Crystal, Symmetry, Theory, Computed band gap [eV]
monoclinic RePtS2Se2, "Pm, no. 6", rev-vdW-DF2, 0.00